Si3Ge (P-4m2) with Tl on 4.17% of the Si sites (1.5×10²¹ cm⁻³), ordered alloy, periodic array of neutral dopants, site beside 2 Si and 2 Ge, at the undoped r2SCAN lattice, site symmetry mm2, no spin-orbit coupling; TASK on r²SCAN geometries (remark: not checked against measurements; another form is close in energy, and other methods may prefer it); height of the conduction valley at 0.33 of the Γ-to-Z distance above the conduction band minimum in the pristine host: 0.254 eV; doping-induced change in the separation from the CB minimum of the conduction valley at 0.33 along Γ→Z: -0.004 eV